Q: What does HSE06 give for interstitial hydrogen in amorphous indium tin zinc oxide (In:Sn:Zn = 3:1:2) (EF = E_CBM, μ = ½E(H2)) (remark: a learned potential made the glass; the activation energy is too high, to judge by measurements on In-Ga-Zn oxides)?
A: The sample-to-sample standard deviation of the sum of the lowest formation energy and the long-range migration barrier, charge state +1 is 0.11 eV.